* reaction Mo((CH3)3CN)2(N(CH3)2)2* → Mo((CH3)3CN)2(N(CH3)2)* + N(CH3)2* on Mo(110) precovered with 3.4 C2H5 per nm², 1.75 nm² surface supercell: optB88-vdW//rev-vdW-DF2 (remark: the same calculation in rev-vdW-DF2 missed its lab check on clean surfaces' barriers; the layer rearranges into a higher form than its reference, and a lower one may exist; the barrier may be too high, as the path starts above the reactants' lowest state) transition-state energy relative to the adsorbed reactant 0.51 eV
* reaction cyclo[C(CH2CH3)(SiCl)CHCHCHCH]* → cyclo[C(CH2CH3)(Si)CHCHCHCH]* + Cl* on Ni/Si-terminated NiSi(010) (axes b < a < c): RPBE//rev-vdW-DF2 transition-state energy relative to the adsorbed reactant 0.36 eV